First-principles data

With r2SCAN, we obtain for Ti2NbCu6 (space group P6/mmm) a density of 7.988 g/cm³, a mean distance to the nearest neighbour of 2.457 Å, a lattice constant a of 7.335 Å, a lattice constant c of 2.543 Å and a mean distance from the Nb site to its 14 nearest neighbours of 2.737 Å.

With r2SCAN+rVV10, we obtain for lead monoselenide (PbSe) (space group P6_3mc) a density of 7.453 g/cm³, a mean distance to the nearest neighbour of 2.801 Å, a lattice constant a of 4.119 Å, a lattice constant c of 17.36 Å and a mean distance from the Pb site to its 3 nearest neighbours of 2.801 Å. Measurements on PbSe (clausthalite, Fm-3m) find a density of 8.1 g/cm³ (288 K).

With r2SCAN, we obtain for Pb5Ge2Si3 (space group Imm2) a density of 7.010 g/cm³, a mean distance to the nearest neighbour of 2.650 Å, a lattice constant a of 3.828 Å, a lattice constant b of 4.088 Å, a lattice constant c of 38.31 Å and a mean distance from the Pb site to its 4 nearest neighbours of 3.047 Å.

Calculations on MgLaCuP2 (space group P3m1) with r2SCAN yield a density of 4.660 g/cm³, a mean distance to the nearest neighbour of 2.578 Å, a lattice constant a of 4.144 Å, a lattice constant c of 6.917 Å and a mean distance from the Cu site to its 4 nearest neighbours of 2.527 Å.

With HSE06, we obtain for RbPbSbBr2Cl4 (space group C2) a density of 3.451 g/cm³, a mean distance to the nearest neighbour of 2.802 Å, a lattice constant a of 7.475 Å, a lattice constant b of 12.64 Å, a lattice constant c of 7.304 Å and a β of the conventional cell of 92.71 °.

With r2SCAN, we obtain for Mo2PdIr5 (space group Amm2) a density of 18.09 g/cm³, a mean distance to the nearest neighbour of 2.701 Å, a lattice constant a of 4.392 Å, a lattice constant b of 5.524 Å, a lattice constant c of 9.529 Å and a mean distance from Ir to its 12 nearest neighbours of 2.734 Å.

Calculations on Ag5ScF8 (space group C2/m) with PBEsol yield a density of 5.686 g/cm³, a mean distance to the nearest neighbour of 2.160 Å, a lattice constant a of 9.648 Å, a lattice constant b of 7.330 Å, a lattice constant c of 6.993 Å and a β of the conventional cell of 119.6 °.

With r2SCAN, we obtain for LaPdAu2 (space group R3m) a density of 11.92 g/cm³, a mean distance to the nearest neighbour of 2.819 Å, a lattice constant a of 4.667 Å, a lattice constant c of 14.16 Å and a mean distance from the Au site to its first shell of neighbours of 2.947 Å.

Calculations on B11 TiAu (space group P4/nmm) with PBEsol yield a density of 12.40 g/cm³, a mean distance to the nearest neighbour of 2.701 Å, a lattice constant a of 3.303 Å, a lattice constant c of 6.009 Å and a mean distance from the Ti site to its 12 nearest neighbours of 2.901 Å. When TiAu (P4/nmm) is measured, a = 3.33 Å (TiCu type (B11), room-temperature phase).

Calculations on RbLiCdF6 (space group P312) with r2SCAN yield a density of 3.486 g/cm³, a mean distance to the nearest neighbour of 2.093 Å, a lattice constant a of 5.337 Å and a lattice constant c of 6.158 Å.

Calculations on K2HgBr3Cl (space group Cm) with r2SCAN yield a density of 3.986 g/cm³, a mean distance to the nearest neighbour of 2.870 Å, a lattice constant a of 14.93 Å, a lattice constant b of 4.356 Å, a lattice constant c of 8.247 Å and a β of the conventional cell of 120.7 °.

With rVV10, we obtain for Na2RuI6 (space group R-3) a density of 4.862 g/cm³, a mean distance to the nearest neighbour of 2.841 Å, a lattice constant a of 7.580 Å, a lattice constant c of 18.71 Å and a mean distance from the I site to its first shell of neighbours of 2.755 Å.

Calculations on Ca3SrNb2O9 (space group P-3m1) with r2SCAN yield a density of 3.960 g/cm³, a mean distance to the nearest neighbour of 2.083 Å, a lattice constant a of 5.664 Å, a lattice constant c of 8.114 Å and a mean distance from Ca to its 9 nearest neighbours of 2.737 Å.

Calculations on Ce6Ga2ON (space group Fm-3m) with PBEsol yield a density of 7.826 g/cm³, a mean distance to the nearest neighbour of 2.565 Å, a lattice constant a of 9.500 Å, a mean distance from N to its 6 nearest neighbours of 2.364 Å and a mean distance from O to its 6 nearest neighbours of 2.386 Å.

Calculations on CaNiPdSi2 (space group I-4m2) with r2SCAN yield a density of 5.322 g/cm³, a mean distance to the nearest neighbour of 2.531 Å, a lattice constant a of 4.082 Å, a lattice constant c of 9.786 Å and a mean distance from the Pd site to its 4 nearest neighbours of 2.380 Å.

Calculations on Pb2Mg2SeSTe2 (space group Pm) with HSE06 yield a density of 6.356 g/cm³, a mean distance to the nearest neighbour of 2.829 Å, a lattice constant a of 7.283 Å, a lattice constant b of 4.194 Å, a lattice constant c of 7.482 Å and a β of the conventional cell of 108.6 °.

With r2SCAN, we obtain for Cs4RbAgO2Te (space group P4/mmm) a density of 4.276 g/cm³, a mean distance to the nearest neighbour of 2.751 Å, a lattice constant a of 5.976 Å, a lattice constant c of 9.619 Å, a mean distance from Cs to its 2 nearest neighbours of 2.998 Å and a mean distance from Rb to its 2 nearest neighbours of 2.793 Å.

With HSE06, we obtain for HgZnTe2 (space group P3m1) a density of 6.727 g/cm³, a mean distance to the nearest neighbour of 2.726 Å, a lattice constant a of 4.483 Å, a lattice constant c of 14.78 Å and a mean distance from the Te site to its 4 nearest neighbours of 2.756 Å.

Calculations on BaCu2Ni (space group R3m) with r2SCAN yield a density of 6.539 g/cm³, a mean distance to the nearest neighbour of 2.557 Å, a lattice constant a of 4.196 Å, a lattice constant c of 16.14 Å and a mean distance from the Cu site to its 6 nearest neighbours of 2.448 Å.

With r2SCAN, we obtain for Al4Sb3As (space group P-43m) a density of 4.105 g/cm³, a mean distance to the nearest neighbour of 2.570 Å, a lattice constant a of 6.053 Å, a mean distance from As to its 4 nearest neighbours of 2.518 Å and a mean distance from Sb to its 4 nearest neighbours of 2.657 Å.

Calculations on NiSn (space group P6_3/mmc) with r2SCAN yield a density of 8.665 g/cm³, a mean distance to the nearest neighbour of 2.563 Å, a lattice constant a of 3.945 Å, a lattice constant c of 5.044 Å and a mean distance from the Ni site to its 8 nearest neighbours of 2.583 Å. Experimentally, it has a = 4.048, c = 5.123 Å (NiAs type).

With HSE06, we obtain for PbZn3Hg2S5Se (space group Cm) a density of 6.010 g/cm³, a mean distance to the nearest neighbour of 2.449 Å, a lattice constant a of 18.06 Å, a lattice constant b of 4.020 Å, a lattice constant c of 8.017 Å and a β of the conventional cell of 97.64 °.

Calculations on TiMoZn4 (space group F-43m) with r2SCAN yield a density of 7.991 g/cm³, a mean distance to the nearest neighbour of 2.598 Å, a lattice constant a of 6.958 Å and a mean distance from the Ti site to its 16 nearest neighbours of 2.917 Å.

Calculations on MoWAl4 (space group Cmmm) with r2SCAN yield a density of 7.067 g/cm³, a mean distance to the nearest neighbour of 2.676 Å, a lattice constant a of 4.555 Å, a lattice constant b of 8.774 Å, a lattice constant c of 4.558 Å and a mean distance from the Al site to its 10 nearest neighbours of 2.758 Å.

Calculations on Ta3NbAs4O4 (space group P1) with PBEsol yield a density of 9.034 g/cm³, a mean distance to the nearest neighbour of 2.195 Å, a lattice constant a of 5.468 Å, a lattice constant b of 5.643 Å, a lattice constant c of 6.051 Å and a mean distance from the As site to its 4 nearest neighbours of 2.678 Å.

Calculations on Ba3Lu2S6 (space group I4/mmm) with r2SCAN yield a density of 4.908 g/cm³, a mean distance to the nearest neighbour of 2.698 Å, a lattice constant a of 5.076 Å, a lattice constant c of 25.06 Å and a mean distance from the S site to its first shell of neighbours of 2.568 Å.

Calculations on Sc4Ru3Ir (space group Im-3m) with r2SCAN yield a density of 8.540 g/cm³, a mean distance to the nearest neighbour of 2.773 Å, a lattice constant a of 6.404 Å, a mean distance from Ir to its 8 nearest neighbours of 2.773 Å and a mean distance from Ru to its 8 nearest neighbours of 2.773 Å.

With r2SCAN, we obtain for InGa3Al2P6 (space group P3m1) a density of 3.674 g/cm³, a mean distance to the nearest neighbour of 2.382 Å, a lattice constant a of 3.902 Å, a lattice constant c of 19.33 Å and a mean distance from the P site to its 4 nearest neighbours of 2.400 Å.

Calculations on yttrium monoaluminate (YAlO3) (space group R-3c) with r2SCAN yield a density of 5.391 g/cm³, a mean distance to the nearest neighbour of 1.959 Å, a lattice constant a of 5.260 Å, a lattice constant c of 12.64 Å and a mean distance from the Y site to its 6 nearest neighbours of 2.434 Å. As measured, YAlO3 (orthorhombic perovskite, Pnma) has a density of 5.35 g/cm³.

With HSE06, we obtain for La3Tl3S3Te2Se (space group Cm) a density of 6.114 g/cm³, a mean distance to the nearest neighbour of 3.050 Å, a lattice constant a of 7.658 Å, a lattice constant b of 13.27 Å, a lattice constant c of 8.219 Å and a β of the conventional cell of 108.2 °.

Calculations on ZrAuHg4 (space group P6/mmm) with r2SCAN yield a density of 14.36 g/cm³, a mean distance to the nearest neighbour of 2.900 Å, a lattice constant a of 4.832 Å, a lattice constant c of 6.239 Å and a mean distance from the Hg site to its 3 nearest neighbours of 2.790 Å.

Calculations on In3AlAs4 (space group Pmm2) with r2SCAN yield a density of 5.173 g/cm³, a mean distance to the nearest neighbour of 2.550 Å, a lattice constant a of 4.237 Å, a lattice constant b of 8.487 Å, a lattice constant c of 5.991 Å and a mean distance from the Al site to its 4 nearest neighbours of 2.483 Å.